Simulation summary

Crystal; Case; Theory; d_min(Co-Co) in the cluster [angstrom]; Shortest distance to a surface Si atom [angstrom]; sum of the Bader charges of the cluster atoms [e]; Σm_Hirshfeld over the cluster atoms (spin only) [μ_B]; Cluster/support interaction energy with the isolated cluster kept at its adsorbed geometry (positive for attraction) [eV]
4-atom Co cluster on bare CoSi2(111), ending in a Si-Co-Si trilayer; lowest-energy 3D or upright configuration; r²SCAN+rVV10; 2.26; 2.24; 0.10; 7.3; 9.10